Calculated properties

Calculations on the (010) face of strontium peroxide (Immm) (d_slab = 10.9 Å) with HISS yield a calculated smallest direct gap of 3.999 eV.

With DFT (PBEsol), we obtain for the (110) face of Al2SiTe (I-42d) (d_slab = 10.5 Å) a calculated smallest direct gap of 0.742 eV.

With HSEsol, we obtain for the (010) face of lithium metaplumbate (C2/c) (d_slab = 4.6 Å) a calculated smallest direct gap of 2.799 eV.

Calculations on the (100) face of SnMgK2Te4 (I-42m) (d_slab = 4.3 Å) with HSE06 hybrid DFT yield a calculated smallest direct gap of 2.514 eV.

With DFT (PBEsol), we obtain for the (11-20) face of In4P2AsSb (P3m1) (d_slab = 6.4 Å) a calculated smallest direct gap of 0.859 eV.

Calculations on the (11-20) face of Zn3CdS2Te2 (P3m1) (d_slab = 6.2 Å) with HISS+SOC yield a calculated smallest direct gap of 2.899 eV.

With r2SCAN+D4+SOC, we obtain for a freestanding sheet of Ga2In6TeSe7 (Cm) (2L) a calculated smallest direct gap of 1.478 eV.

Calculations on the (100) surface of KAuO2 (Cmcm) (8.7 Å film) with WC yield a calculated smallest direct gap of 1.286 eV.

Calculations on the (010) face of Al2InSb3 (Cc) (d_slab = 20.0 Å) with r2SCAN meta-GGA yield a calculated smallest direct gap of 1.189 eV.

With HSE06 hybrid DFT, we obtain for the (100) face of AuNa3O2 (P42/mnm) (d_slab = 9.7 Å) a calculated smallest direct gap of 2.595 eV.

With HSE06+D3, we obtain for a freestanding sheet of TiP2S6 (R3) (2L) a calculated smallest direct gap of 2.370 eV and a hole eff. mass (directional harmonic avg.) of 1.304 m0.

Calculations on the (11-20) face of SnCa2Te3 (P-3m1) (d_slab = 13.4 Å) with HISS yield a calculated smallest direct gap of 1.957 eV.